DFT results

r²SCAN+rVV10 with HSE06 band edges gives a native cadmium interstitial (Cd_i) in cubic MgCd7Te8 (F-43m) (remark: further charges may be stable) a (2+/0) thermodynamic transition level above the valence band edge of 1.43 eV and a (2+/0) thermodynamic transition level below the conduction band edge of 0.33 eV.
HSE06 predicts that chromium incorporated on the tin sublattice (CrSn) in chalcopyrite BeSnAs2 has a (0/−) thermodynamic transition level above the valence band edge of 0.30 eV, a (0/−) thermodynamic transition level below the conduction band edge of 1.03 eV, a (−/2−) thermodynamic transition level above the valence band edge of 1.08 eV and a (−/2−) thermodynamic transition level below the conduction band edge of 0.25 eV.
r²SCAN with HSE06 band edges gives fluorine incorporated on the oxygen sublattice (FO) in baddeleyite-type NbON (P2_1/c) (remark: further charges may be stable) a (+/0) thermodynamic transition level above the valence band edge of 2.75 eV and a (+/0) thermodynamic transition level below the conduction band edge of 0.02 eV.
HSE06 gives interstitial Au in amorphous HfSiO4 (mean over sites) (remark: this method failed its lab check; a learned potential made the glass) a (2+/+) thermodynamic transition level above the valence band edge of 0.90 eV, a (2+/+) thermodynamic transition level below the conduction band edge of 5.04 eV, a (+/0) thermodynamic transition level above the valence band edge of 3.66 eV, a (+/0) thermodynamic transition level below the conduction band edge of 2.28 eV, a (0/−) thermodynamic transition level above the valence band edge of 3.00 eV and a (0/−) thermodynamic transition level below the conduction band edge of 2.94 eV.
DD-RSH-CAM gives Y on Bi's site in Y3BiO7 (P-1) (site 1b at 0 0 0.5) (remark: further charges may be stable) a (0/−) thermodynamic transition level above the valence band edge of 1.47 eV and a (0/−) thermodynamic transition level below the conduction band edge of 2.73 eV.
HSE06 gives antimony incorporated on the tin sublattice (SbSn) in tetragonal AgCuCdSnSe4 (I-4) a (+/0) thermodynamic transition level above the valence band edge of 0.50 eV and a (+/0) thermodynamic transition level below the conduction band edge of 0.11 eV.
HSE06 gives carbon incorporated on the bismuth sublattice (CBi) in antiperovskite Ca3BiN a (+/0) thermodynamic transition level above the valence band edge of 0.01 eV, a (+/0) thermodynamic transition level below the conduction band edge of 1.04 eV, a (0/−) thermodynamic transition level above the valence band edge of 0.30 eV and a (0/−) thermodynamic transition level below the conduction band edge of 0.75 eV.
HSE06 gives a germanium-on-phosphorus antisite (GeP) in tetragonal BeGeP2 (I-42d) a (+/0) thermodynamic transition level above the valence band edge of 0.02 eV, a (+/0) thermodynamic transition level below the conduction band edge of 1.59 eV, a (0/−) thermodynamic transition level above the valence band edge of 0.57 eV and a (0/−) thermodynamic transition level below the conduction band edge of 1.04 eV.
r²SCAN with HSE06 band edges predicts that a native aluminum interstitial (Al_i) in B1 AlN (remark: further charges may be stable) has a (3+/2+) thermodynamic transition level above the valence band edge of 3.08 eV, a (3+/2+) thermodynamic transition level below the conduction band edge of 2.98 eV, a (2+/+) thermodynamic transition level above the valence band edge of 4.08 eV, a (2+/+) thermodynamic transition level below the conduction band edge of 1.97 eV, a (+/−) thermodynamic transition level above the valence band edge of 5.14 eV and a (+/−) thermodynamic transition level below the conduction band edge of 0.92 eV.
HSE06 predicts that interstitial H in Cu2ZnGeTe4 (I-4) has a (+/−) thermodynamic transition level above the valence band edge of 0.33 eV and a (+/−) thermodynamic transition level below the conduction band edge of 0.22 eV.
HSE06 predicts that interstitial H in PtN2 (Pa-3) has a (+/0) thermodynamic transition level above the valence band edge of 1.18 eV, a (+/0) thermodynamic transition level below the conduction band edge of 1.27 eV, a (0/−) thermodynamic transition level above the valence band edge of 1.98 eV and a (0/−) thermodynamic transition level below the conduction band edge of 0.47 eV.
r²SCAN with HSE06 band edges predicts that a native boron interstitial (B_i) in calcite-type InBO3 (R-3c) (remark: further charges may be stable) has a (3+/+) thermodynamic transition level above the valence band edge of 2.58 eV and a (3+/+) thermodynamic transition level below the conduction band edge of 2.12 eV.
HSE06 gives phosphorus incorporated on the gallium sublattice (PGa) in zinc blende GaAs (F-43m) a (2+/+) thermodynamic transition level above the valence band edge of 0.62 eV, a (2+/+) thermodynamic transition level below the conduction band edge of 0.73 eV, a (+/0) thermodynamic transition level above the valence band edge of 0.92 eV and a (+/0) thermodynamic transition level below the conduction band edge of 0.43 eV.
HSE06 gives P on N's site in Ca4PdN2 (Cmcm) a (+/0) thermodynamic transition level above the valence band edge of 0.23 eV and a (+/0) thermodynamic transition level below the conduction band edge of 0.53 eV.
HSE06 gives a boron monovacancy (VB) in tetragonal LiBO2 (I-42d) a (−/2−) thermodynamic transition level above the valence band edge of 2.92 eV and a (−/2−) thermodynamic transition level below the conduction band edge of 6.29 eV.
DD-RSH-CAM predicts that lead incorporated on the bismuth sublattice (PbBi) in rhombohedral Bi2TeS2 (R3m) (site at 0 0 0.21, multiplicity 3, Wyckoff letter a) has a (3+/−) thermodynamic transition level above the valence band edge of 0.23 eV and a (3+/−) thermodynamic transition level below the conduction band edge of 0.85 eV.
r²SCAN with HSE06 band edges gives a native chromium interstitial (Cr_i) in tetragonal AgBiCr2O8 (I-4) (remark: further charges may be stable; By its imaginary polar vibration the perfect crystal would distort at 0 K, and these numbers are for the undistorted form) a (6+/5+) thermodynamic transition level above the valence band edge of 0.18 eV and a (2+/+) thermodynamic transition level below the conduction band edge of 0.73 eV.
PBE0 gives interstitial H in rhombohedral LaAlO3 (R-3c) a (+/−) thermodynamic transition level above the valence band edge of 4.69 eV.
HSE06 gives an indium monovacancy (VIn) in tetragonal CuInTe2 (I-42d) (remark: further charges may be stable) a (2−/3−) thermodynamic transition level above the valence band edge of 0.67 eV and a (2−/3−) thermodynamic transition level below the conduction band edge of 0.36 eV.
r²SCAN with HSE06 band edges gives Sr vacancy in SrVO2(SeO3)F (Pbca) a (0/−) thermodynamic transition level above the valence band edge of 1.62 eV, a (0/−) thermodynamic transition level below the conduction band edge of 2.86 eV, a (−/2−) thermodynamic transition level above the valence band edge of 1.78 eV and a (−/2−) thermodynamic transition level below the conduction band edge of 2.70 eV.
HSE06 gives Hf on Al's site next to a vacancy of O in theta-Al2O3 (C2/m) (remark: Hf_Al–v_O(+3) is lower with its parts further apart) a (3+/+) thermodynamic transition level above the valence band edge of 2.67 eV and a (3+/+) thermodynamic transition level below the conduction band edge of 3.90 eV.
DD-RSH-CAM gives As vacancy in Be2SnSiAs4 (I-4) a (+/0) thermodynamic transition level above the valence band edge of 0.43 eV, a (+/0) thermodynamic transition level below the conduction band edge of 0.91 eV, a (0/−) thermodynamic transition level above the valence band edge of 0.99 eV and a (0/−) thermodynamic transition level below the conduction band edge of 0.34 eV.
r²SCAN with HSE06 band edges predicts that a lithium-on-titanium antisite (LiTi) in monoclinic Li2Ti6O13 (C2/m) (4i site at (0.23, 0, 0.77)) has a (3+/2+) thermodynamic transition level above the valence band edge of 1.00 eV and a (3+/2+) thermodynamic transition level below the conduction band edge of 3.63 eV.
HSE06 gives palladium incorporated on the hafnium site (PdHf) in glassy HfO (atomic ratio Hf:O = 33.3:66.7) (arithmetic mean over sites) (remark: this method failed its lab check; a learned potential made the glass) a (−/2−) thermodynamic transition level above the valence band edge of 1.93 eV, a (−/2−) thermodynamic transition level below the conduction band edge of 3.69 eV, a (2−/3−) thermodynamic transition level above the valence band edge of 3.47 eV, a (2−/3−) thermodynamic transition level below the conduction band edge of 2.15 eV, a (3−/4−) thermodynamic transition level above the valence band edge of 3.80 eV and a (3−/4−) thermodynamic transition level below the conduction band edge of 1.81 eV.
HSE06 predicts that aluminum at an interstitial site (Al_i) in zinc blende InP has a (3+/2+) thermodynamic transition level above the valence band edge of 0.74 eV, a (3+/2+) thermodynamic transition level below the conduction band edge of 0.67 eV, a (2+/+) thermodynamic transition level above the valence band edge of 1.13 eV, a (2+/+) thermodynamic transition level below the conduction band edge of 0.29 eV, a (+/0) thermodynamic transition level above the valence band edge of 1.42 eV and a (+/0) thermodynamic transition level below the conduction band edge of 0.00 eV.
HSE06 predicts that a selenium monovacancy (VSe) in rock salt PbSe (remark: further charges may be stable) has a (2+/0) thermodynamic transition level above the valence band edge of 0.49 eV and a (2+/0) thermodynamic transition level below the conduction band edge of 0.23 eV.
r²SCAN+rVV10 with HSE06 band edges predicts that gadolinium incorporated on the zirconium sublattice (GdZr) in beta-ZrNBr (remark: 4f levels left out) has a (0/−) thermodynamic transition level above the valence band edge of 0.12 eV.
HSE06 predicts that a bismuth monovacancy (VBi) in monoclinic AgBi3Te5 (C2/m) (4i site at (0.03, 0, 0.29)) (remark: further charges may be stable) has a (+/3−) thermodynamic transition level above the valence band edge of 0.10 eV and a (+/3−) thermodynamic transition level below the conduction band edge of 0.50 eV.
r²SCAN with HSE06 band edges predicts that manganese incorporated on the magnesium sublattice (MnMg) in tetragonal AgMg2GaS4 (I-42m) has a (+/0) thermodynamic transition level above the valence band edge of 0.47 eV.
r²SCAN with HSE06 band edges predicts that tungsten incorporated on the antimony sublattice (WSb) in monoclinic Li3Zn2SbO6 (C2/m) has a (+/0) thermodynamic transition level above the valence band edge of 3.64 eV, a (+/0) thermodynamic transition level below the conduction band edge of 0.91 eV and a (0/−) thermodynamic transition level below the conduction band edge of 0.24 eV.
r²SCAN with HSE06 band edges predicts that a tungsten monovacancy (VW) in double perovskite Ba2MgWO6 has a (3+/2+) thermodynamic transition level above the valence band edge of 1.63 eV, a (3+/2+) thermodynamic transition level below the conduction band edge of 2.69 eV, a (2+/+) thermodynamic transition level above the valence band edge of 1.67 eV and a (2+/+) thermodynamic transition level below the conduction band edge of 2.65 eV.
r2SCAN gives carbon at an interstitial site (C_i) in glassy TeO (atomic ratio Te:O = 33.3:66.7) (arithmetic mean over sites) (remark: the same calculation in HSE06 failed its lab check; a learned potential made the glass) a (4+/3+) thermodynamic transition level above the valence band edge of 1.78 eV, a (3+/2+) thermodynamic transition level above the valence band edge of 0.94 eV, a (4+/2+) thermodynamic transition level above the valence band edge of 1.36 eV and a (2+/0) thermodynamic transition level above the valence band edge of 1.75 eV.